Computed values

| compound | case | method | remark | vertical level above valence band of β-Ga2O3 (charge 0 to +1) [eV] | reorganization energy in the final charge state, q = 0 → +1 [eV] | ΔQ (+1/0) [amu^½ Å] |
|---|---|---|---|---|---|---|
| near-interface O vacancy in a-Al2O3/β-Ga2O3(-201) | distance to interface 2 = 3.4 Å, in a-Al2O3, Al coordination number 3 | DFT-HSE06 | one site in one model; a metastable level; this method missed its lab check; includes rebonding | 1.69 | 2.07 | 7.2 |